Computed values

[HSE06] interstitial O near the a-Al2O3/a-In3GaZn2O8 interface, 6.2 Å into the amorphous In3GaZn2O8 from interface 2, bonded to 1 In + 2 O at charge +2, bonded to 2 In + 1 Zn at charge -2 (remark: one site in one model; not converged with the cell's size; this method missed its lab check): Fermi level above the amorphous In3GaZn2O8 VBM at which charge states +2 and 0 have equal formation energy = 1.07 eV, (+2/0) charge transition level below the CBM of amorphous In3GaZn2O8 = 1.19 eV, Fermi level above the amorphous Al2O3 VBM at which charge states +2 and 0 have equal formation energy = 1.54 eV, (+2/0) charge transition level below the CBM of amorphous Al2O3 = 3.90 eV